First-principles data

| formula | symmetry | case | functional | remark | average transverse strain [%] |
|---|---|---|---|---|---|
| Hf2WS2Se4 | P3m1 | -2.4% uniaxial strain along [1-100] | rev-vdW-DF2 | - | 0.626 |
| MAX-phase InZr2N | - | -1% uniaxial strain parallel to [0001] | r²SCAN | - | 0.312 |
| In3Sb2As | I4/mmm, No. 139 | +1.6% uniaxial strain parallel to [110] | r²SCAN | - | -0.275 |
| 1T-TaS2 | P-3m1, No. 164 | -0.75% uniaxial strain parallel to [11-20] | r2SCAN+D3(BJ) | - | 0.168 |
| VAu | P4/mmm | -3% uniaxial strain along [001] | r²SCAN | doubtful | 1.580 |
| B6PBi3Sb2 | P3m1, No. 156 | +0.8% uniaxial strain parallel to [1-100] | r²SCAN | - | -0.136 |
| Hg3CdS2Te2 | R3m, No. 160 | -1% uniaxial strain parallel to [1-100] | r²SCAN | - | 0.372 |
| AlB2-type TaB2 | - | +1.2% uniaxial strain parallel to [11-20] | r²SCAN | - | -0.310 |
| ZrBaN2 | P4/nmm, No. 129 | +3% uniaxial strain parallel to [001] | HSE06 | - | -0.772 |
| pre-perovskite TiPbO3 | - | -1.2% uniaxial strain parallel to [001] | r²SCAN | - | 0.569 |
| SnNb | I4/mmm, No. 139 | +0.8% uniaxial strain parallel to [001] | r²SCAN | - | -0.188 |
| LiIr2AgO6 | R3 | +1% uniaxial strain along [11-20] | GGA-PBEsol | - | -0.432 |
| C40 TiSi2 | P6222, No. 180 | +1% uniaxial strain parallel to [1-100] | r²SCAN | - | -0.113 |
| CuNi2Co7 | P3m1, No. 156 | -1.2% uniaxial strain parallel to [0001] | r²SCAN | - | 0.266 |
| 2H-NbSe2 | P63/mmc | +3% uniaxial strain along [1-100] | r2SCAN+D3(BJ) | - | -0.717 |
| Pt2Sn2TaSe10 | P-3m1, No. 164 | +0.8% uniaxial strain parallel to [1-100] | r2SCAN+D3(BJ) | - | -0.260 |